DFT results

compound & case & functional & remark & result \\
\hline
dimerized silicon (100)-(2×1) whose dimers each carry one hydrogen atom and one NH$_{2}$ group, the latter always on the same side of the row & reaction N-H* + SiH3(NiPr2) → N-SiH3* + HNiPr2 (first ligand exchange), periodic cell with a 1.18 nm² cross section & rev-vdW-DF2//r2SCAN+rVV10 & not checked against measurements & energy change on reactant adsorption (adsorbed minus separated) -0.43 eV; reaction energy from separated reactants to separated products -0.28 eV; reaction energy ΔE at the best site sampled, with reactants and products at infinite separation -0.36 eV; pre-desorption reaction energy E$_{rxn}$ (vs. separated reactants) -0.86 eV; ΔE$_{des}$ (gaseous product) 0.58 eV \\
α-cristobalite SiO$_{2}$(101) surface with 4.9 single silanol groups/nm² & reaction Al-O-H* + TiCl4 → Al-O-TiCl3* + HCl (next cycle's ligand exchange; following O-H* + AlMe3 → O-AlMe2* + CH4 and then O-AlMe2* + H2O → O-AlMe(OH)* + CH4 and then O-AlMe(OH)* + H2O → O-Al(OH)2* + CH4; the grafted Al is bonded to one O and one OH of the surface), periodic cell with a 1.63 nm² cross section & rev-vdW-DF2//r2SCAN+rVV10 & not checked against measurements; the starting surface has a lower form & energy change on reactant adsorption (adsorbed minus separated) -0.97 eV; reaction energy from separated reactants to separated products -0.50 eV; pre-desorption reaction energy E$_{rxn}$ (vs. separated reactants) -0.69 eV; ΔE$_{des}$ (gaseous product) 0.19 eV \\
Ge(111), with one H on each top Ge atom & etch step (*Ge)GeHF2 + HF(g) → *GeH + GeHF3(g) (HF breaking the last Ge-Ge back bond), 1.25 nm² cell & HSE06-D3(BJ)//r2SCAN+rVV10 with a ωB97M-V cluster correction & not checked against measurements & energy change on adsorption of the intact reactant (negative if bound) -0.33 eV; reaction energy from separated reactants to separated products 0.10 eV; energy change on forming the adsorbed products from the separated reactants -0.13 eV; E$_{des}$ of the gaseous product 0.23 eV \\